Computed values

[DFT (r2SCAN)] AgSeO3 (space group P21/m), (001)-plane biaxial strain: +1.5%: wavenumber of the lowest-lying optical phonon at the Brillouin zone centre (negative if imaginary) = -165.8 cm^-1
[DFT-PBEsol] Ra2LaSbO6 (space group R-3): E_form = -2.63 eV atom⁻¹